{"compound": "Co2Cu(100) surface", "space_group": "I4/mmm, tetragonal", "system": "6.4 Å thick film", "method": "SevenNet-l3i5 (machine-learned potential)", "E_surf [J/m2]": 2.53}
{"compound": "alumina(11-20) surface", "space_group": "R-3, rhombohedral", "system": "4.8 Å thick film", "method": "RPBE", "remark": "doubtful: it includes the strain energy of another functional's geometry", "E_surf [J/m2]": 1.15, "experimental value": "Al2O3 (phase not stated): mean surface energy 0.905 J/m² (polycrystal)"}